{"formula": "NiFe2Sb2", "sg": "#187", "xc": "r²SCAN", "ρ [g/cm³]": 8.30, "atomization energy per atom [eV/atom]": 3.74, "total DOS at the Fermi energy [per eV per atom]": 0.476}